DFT results

Formula & Space group & Case & Method & Surface energy [J/m2] \\
\hline
CaScRh$_{2}$ & Fm$\bar{3}$m, No. 225 & (111)-oriented surface & DFT-r2SCAN & 1.50 \\